Simulation summary

* Ir2Co2Fe in No. 166: r2SCAN density 14.66 g/cm^3, cohesive energy per atom 5.69 eV/atom, N(E_F) 0.76 per eV per atom
* Ga2Ir2Li5 in No. 164: r2SCAN density 7.63 g/cm^3, cohesive energy per atom 3.48 eV/atom, N(E_F) 0.23 per eV per atom
* bismuth iron chromium oxide (Bi2FeCrO6) in No. 7: r2SCAN+U density 8.43 g/cm^3, energy relative to the most stable decomposition products 16 meV atom⁻¹
* hexagonal LaBr3 in P63/m: r2SCAN+rVV10 density 5.07 g/cm^3, energy relative to the most stable decomposition products -266 meV atom⁻¹; vs experimental value: density 5.057 g/cm³ (298 K)
* PtGeI6 in No. 146: rev-vdW-DF2 density 6.04 g/cm^3, energy relative to the most stable decomposition products 3 meV atom⁻¹
* Pb5Ta2O8I4 in P1: r2SCAN+rVV10 density 7.88 g/cm^3, cohesive energy per atom 5.01 eV/atom
* mercuric molybdate (HgMoO4) in No. 15: r2SCAN density 7.24 g/cm^3, energy relative to the most stable decomposition products -63 meV atom⁻¹, cohesive energy per atom 4.47 eV/atom
* CeZr2Si2C in P4/mmm: PBE density 5.61 g/cm^3, energy relative to the most stable decomposition products 156 meV atom⁻¹, cohesive energy per atom 6.29 eV/atom, N(E_F) 1.06 per eV per atom
* TaPtKTe3 in No. 12, no spin: r2SCAN density 7.53 g/cm^3, cohesive energy per atom 4.19 eV/atom
* uranium(V) oxide (U2O5) in No. 63: r2SCAN+U density 9.81 g/cm^3, energy relative to the most stable decomposition products 81 meV atom⁻¹; vs experimental value: U2O5 (monoclinic): density 10.5 g/cm³
* TlP6Cl in No. 9: r2SCAN density 3.70 g/cm^3, energy relative to the most stable decomposition products 34 meV atom⁻¹, cohesive energy per atom 3.22 eV/atom
* GaMnMg in No. 74: r2SCAN density 4.91 g/cm^3, energy relative to the most stable decomposition products -7 meV atom⁻¹, cohesive energy per atom 2.78 eV/atom, N(E_F) 0.46 per eV per atom
* chromium dichloride (CrCl2) in No. 58: r2SCAN+U density 2.90 g/cm^3, energy relative to the most stable decomposition products -87 meV atom⁻¹; vs experimental value: density 2878 kg/m³, or 2.878 g/cm³ (298 K)
* Cr3LuSe6 in No. 148: r2SCAN+rVV10 density 6.12 g/cm^3, energy relative to the most stable decomposition products 36 meV atom⁻¹, cohesive energy per atom 4.32 eV/atom
* bismuth chromite (BiCrO3) in No. 227: r2SCAN+U density 8.27 g/cm^3, energy relative to the most stable decomposition products 187 meV atom⁻¹, N(E_F) 0.41 per eV per atom; vs experimental value: BiCrO3 (perovskite, C2/c): density 8.715 g/cm³ (from unit-cell volume)
* HgBi2F8 in No. 12: r2SCAN density 8.46 g/cm^3, energy relative to the most stable decomposition products 27 meV atom⁻¹
* Hf2TaAs2Te2 in R-3m: r2SCAN+rVV10 density 9.39 g/cm^3, energy relative to the most stable decomposition products 133 meV atom⁻¹, cohesive energy per atom 5.51 eV/atom, N(E_F) 0.63 per eV per atom
* Ir4Ca3Si4 in No. 217: PBE density 7.98 g/cm^3, energy relative to the most stable decomposition products -13 meV atom⁻¹, cohesive energy per atom 5.71 eV/atom, N(E_F) 0.49 per eV per atom
* AuPb2AgI6 in No. 6: r2SCAN+rVV10 density 6.53 g/cm^3, energy relative to the most stable decomposition products 39 meV atom⁻¹, cohesive energy per atom 2.65 eV/atom
* AlMgNaO3 in No. 12: r2SCAN density 3.63 g/cm^3, energy relative to the most stable decomposition products 52 meV atom⁻¹, cohesive energy per atom 5.30 eV/atom
* AlPb2Br7 in No. 1: r2SCAN density 4.45 g/cm^3, energy relative to the most stable decomposition products 30 meV atom⁻¹, cohesive energy per atom 2.99 eV/atom
* Sn2Cs2Se2S3 in No. 146: r2SCAN+rVV10 density 3.97 g/cm^3, energy relative to the most stable decomposition products 46 meV atom⁻¹, cohesive energy per atom 3.45 eV/atom
* lanarkite-type Pb2O5Se: r2SCAN+rVV10 density 7.39 g/cm^3, energy relative to the most stable decomposition products -14 meV atom⁻¹, cohesive energy per atom 4.05 eV/atom
* CrAl2Se4 in No. 82: r2SCAN density 3.95 g/cm^3, energy relative to the most stable decomposition products 74 meV atom⁻¹, cohesive energy per atom 3.83 eV/atom
* YO2H2F in No. 59: r2SCAN+rVV10 density 3.99 g/cm^3, energy relative to the most stable decomposition products 29 meV atom⁻¹, cohesive energy per atom 5.27 eV/atom
* Sn2Pd4HfTm in No. 166: PBE density 11.23 g/cm^3, energy relative to the most stable decomposition products 9 meV atom⁻¹, N(E_F) 0.43 per eV per atom
* SrMnN2 in I-42d: r2SCAN density 5.01 g/cm^3, cohesive energy per atom 4.36 eV/atom, N(E_F) 0.162 per eV per atom
* Ba2Zn3As2O2 in I4/mmm: r2SCAN density 6.26 g/cm^3, energy relative to the most stable decomposition products 6 meV atom⁻¹, cohesive energy per atom 3.68 eV/atom
* FeLiRb2Cl6 in No. 225: r2SCAN+U+rVV10 density 3.09 g/cm^3
* GdNiSi in Pnma: r2SCAN density 7.83 g/cm^3, energy relative to the most stable decomposition products 22 meV atom⁻¹, cohesive energy per atom 5.20 eV/atom, N(E_F) 0.63 per eV per atom
* cesium manganese triiodide (CsMnI3) in No. 194: r2SCAN+rVV10 density 4.83 g/cm^3, energy relative to the most stable decomposition products -18 meV atom⁻¹, cohesive energy per atom 2.96 eV/atom
* ZnBaSi in No. 109: r2SCAN density 4.81 g/cm^3, cohesive energy per atom 3.10 eV/atom, N(E_F) 0.126 per eV per atom